| crystal | system | method | remark | BDE(0 K) [eV] |
|---|---|---|---|---|
| gas-phase dissociation MoCl4(NEt2) → MoCl4 + NEt2 | - | ωB97M-V//ωB97X-D3(BJ) | not checked against measurements | 1.75 |
| gas-phase dissociation IrMe(CO)3 → Ir(CO)3 + CH3 | - | B2GP-PLYP-D3(BJ)//ωB97X-D3(BJ) | not checked against measurements | 2.83 |
| gas-phase dissociation GeF(dmamp) → Ge(dmamp) + F | dmamp: 1-dimethylamino-2-methyl-2-propoxo | PBE0-D3(BJ)//ωB97X-D3(BJ) | not checked against measurements | 5.54 |
| the gas-phase dissociation NiCl2(PH3) → NiCl2 + PH3 | - | ωB97M-V//ωB97X-D3(BJ) | not checked against measurements | 0.76 |
| gas-phase dissociation Sn(OH)(OiPr) → Sn(OiPr) + OH | - | ωB97M-V//ωB97X-D3(BJ) | not checked against measurements | 4.08 |
| unimolecular decomposition of RuHCl3(g) to RuHCl2(g) and Cl(g) | - | r²SCAN-D4//ωB97X-D3(BJ) | not checked against measurements; a ground state's spin is unsure | 2.65 |
| gas-phase dissociation InH(OEt) → InH + OEt | - | B2GP-PLYP-D3(BJ)//ωB97X-D3(BJ) | not checked against measurements; a structure keeps a stray imaginary mode | 1.85 |
| gas-phase dissociation InMe(tBu) → In(tBu) + CH3 | - | r²SCAN-D4//ωB97X-D3(BJ) | not checked against measurements | 1.18 |
| CoH(CO)2 → CoH(CO) + CO (gas phase) | - | ωB97M-V//ωB97X-D3(BJ) | not checked against measurements | 0.77 |
| the gas-phase dissociation AlCl(NHtBu) → AlCl + NHtBu | - | r²SCAN-D4//ωB97X-D3(BJ) | not checked against measurements | 2.38 |
| (CF3)2CHOH → CF3CHCF3 + OH (gas phase) | parent molecule: hexafluoroisopropanol | r²SCAN-D4//ωB97X-D3(BJ) | not checked against measurements | 3.78 |
| unimolecular decomposition of TaCl2Br2(g) to TaClBr2(g) and Cl(g) | - | r²SCAN-D4//ωB97X-D3(BJ) | not checked against measurements; a ground state's spin is unsure | 4.55 |
| gas-phase dissociation ReO(OMe) → Re(OMe) + O | - | CCSD(T)//ωB97X-D3(BJ) | not checked against measurements; some of this molecule's thresholds have a large triples correction | 7.04 |
| gas-phase dissociation As(iPr)Cl2 → As(iPr)Cl + Cl | - | B2GP-PLYP-D3(BJ)//ωB97X-D3(BJ) | not checked against measurements | 3.29 |
| unimolecular decomposition of HfCl2I(g) to HfCl2(g) and I(g) | - | ωB97M-V//ωB97X-D3(BJ) | not checked against measurements; includes a large, rough spin-orbit shift | 3.42 |
| gas-phase dissociation SiPhCl3 → SiPhCl2 + Cl | - | ωB97M-V//ωB97X-D3(BJ) | not checked against measurements | 4.82 |
| the gas-phase dissociation GeMe3(Me-amd) → GeMe2(Me-amd) + CH3 | Me-amd: N,N'-dimethylacetamidinato | B2GP-PLYP-D3(BJ)//ωB97X-D3(BJ) | not checked against measurements | 3.36 |
| the gas-phase dissociation GaMe2Br → GaMeBr + CH3 | - | B2GP-PLYP-D3(BJ)//ωB97X-D3(BJ) | not checked against measurements | 3.12 |
| unimolecular decomposition of SiFI3(g) to SiI3(g) and F(g) | - | CCSD(T)//ωB97X-D3(BJ) | not checked against measurements | 6.16 |
| the gas-phase dissociation SnMe2(vinyl) → SnMe2 + C2H3 | - | CCSD(T)//ωB97X-D3(BJ) | not checked against measurements | 2.01 |
| unimolecular decomposition of CuCl(N2)(g) to Cu(N2)(g) and Cl(g) | - | ωB97M-V//ωB97X-D3(BJ) | not checked against measurements; a ligand is only loosely held, with no true bond | 4.75 |
| unimolecular decomposition of Ta(O)H2(g) to TaH2(g) and O(g) | - | B2GP-PLYP-D3(BJ)//ωB97X-D3(BJ) | not checked against measurements; a ground state's spin is unsure | 8.72 |
| gas-phase dissociation W(vinyl)F5 → W(vinyl)F4 + F | - | B2GP-PLYP-D3(BJ)//ωB97X-D3(BJ) | not checked against measurements | 4.17 |
| gas-phase dissociation CoCl2(NMe3) → CoCl(NMe3) + Cl | - | B2GP-PLYP-D3(BJ)//ωB97X-D3(BJ) | not checked against measurements; spin-contaminated | 3.53 |
| gas-phase dissociation InMe2(CH2SiMe3) → InMe2 + CH2SiMe3 | - | r²SCAN-D4//ωB97X-D3(BJ) | not checked against measurements | 2.50 |
| WF4(NH2) → WF4 + NH2 (gas phase) | - | r²SCAN-D4//ωB97X-D3(BJ) | not checked against measurements | 3.68 |
| the gas-phase dissociation CuCl(PH3) → Cu(PH3) + Cl | - | PBE0-D3(BJ)//ωB97X-D3(BJ) | not checked against measurements | 4.90 |
| the gas-phase dissociation InMe(OSiH3) → InMe + SiH3O | - | PBE0-D3(BJ)//ωB97X-D3(BJ) | not checked against measurements | 2.69 |
| HfO(OH)2 → HfO(OH) + OH (gas phase) | - | ωB97M-V//ωB97X-D3(BJ) | not checked against measurements | 5.23 |
| the gas-phase dissociation SiF2I2 → SiFI2 + F | - | PBE0-D3(BJ)//ωB97X-D3(BJ) | not checked against measurements | 6.17 |
| gas-phase dissociation CuCl(py) → Cu(py) + Cl | py: pyridine | r²SCAN-D4//ωB97X-D3(BJ) | not checked against measurements | 5.09 |
| Ni(CO)(PH3) → Ni(PH3) + CO (gas phase) | - | PBE0-D3(BJ)//ωB97X-D3(BJ) | not checked against measurements | 2.24 |